Simulation summary

With PET-OMat-S (machine-learned potential), we obtain for hexagonal La2O3 (0001) (space group P-3m1) (18.1 Å slab) a specific surface energy of 0.65 J/m2.